Computed values

Hf3S5Te (space group R3), two-dimensional structure, thickness 1 layer | DFT (LDA) | calculated energy gap 0.69 eV